Simulation summary

LDA run on non-polar orthorhombic (Pbcn) Hf0.5Zr0.5O2, clamped to the polar phase's (001) plane at -2% biaxial strain, in its own lowest orientation, one quasi-random Hf16Zr16O64 cell (remark: not checked against measurements) finished: energy relative to the polar Pca21 film = 108.5 meV per formula unit